Formula & Space group & Case & Theory & Remark & Result \\
\hline
(01-12)-oriented Sr2CaAg2Al7 surface & No. 166 & outermost layer AgAl2, subsurface Sr & r²SCAN & - & electron work function 3.20 eV \\
α-gallium(III) oxide & - & O_i & DD-RSH-CAM & - & (+2/+1) thermodynamic transition level above the valence band edge 1.44 eV; (+2/+1) thermodynamic transition level below the conduction band edge 4.44 eV; (+1/0) thermodynamic transition level above the valence band edge 2.29 eV; (+1/0) thermodynamic transition level below the conduction band edge 3.59 eV; (0/-2) thermodynamic transition level above the valence band edge 4.55 eV; (0/-2) thermodynamic transition level below the conduction band edge 1.33 eV \\
Ti2Ru3As2 & No. 160 & P_As, 3a position (0, 0, 0.25), optimal growth conditions for forming this defect & r2SCAN with HSE06 band edges & - & defect formation energy E^f for a mid-gap Fermi level 0.42 eV \\
potassium gallium hydride & No. 62 & H_i & r2SCAN with HSE06 band edges & - & number of singly occupied orbitals in the +1 charge state 0.00; number of singly occupied orbitals in the 0 charge state 1; number of singly occupied orbitals in the -1 charge state 0.00 \\
Ba4Ga2O7 & P21/c & Er on Ba's site, site 4e at 0.25 0.21 0.96 & HSE06 & 4f levels left out & (+1/-1) thermodynamic transition level above the valence band edge 4.13 eV; (+1/-1) thermodynamic transition level below the conduction band edge 0.91 eV \\
ferroelectric lithium tantalate & - & Vac_Li & HSE06 & further charges may be stable & (+2/+1) thermodynamic transition level above the valence band edge 0.81 eV; (+2/+1) thermodynamic transition level below the conduction band edge 4.59 eV; (+1/-1) thermodynamic transition level above the valence band edge 0.87 eV; (+1/-1) thermodynamic transition level below the conduction band edge 4.54 eV \\
Tl2Au2P2Se6 & C2/m & (100) surface, ending in Tl over Se and 2 Se & r2SCAN+rVV10 & - & calculated surface bandgap Eg 1.01 eV \\
FeIr3 & Pm-3m & (110) surface, ending in half a plane of Ir over FeIr & r²SCAN & - & surface energy γ 2.66 J/m2 \\
(001)-oriented Ba2GeSe4 surface & No. 11 & outermost layer Ba, subsurface Se, from the bulk band edges & HSE06 & - & electron affinity 2.12 eV \\
(101)-oriented TbFe2Si2 surface & No. 139 & outermost layer a half layer of Tb, subsurface Fe & r²SCAN & - & electron work function 3.21 eV \\
ScAlTeO6 & P-31c & Te on Al's site, in the growth that favours it most & r2SCAN with HSE06 band edges & further charges may be stable & defect formation energy E^f for a mid-gap Fermi level 2.55 eV \\
(001)-oriented Pt2RhSb surface & No. 123 & outermost layer a half layer of RhSb, subsurface 2 Pt & r²SCAN & - & surface energy γ 1.40 J/m2 \\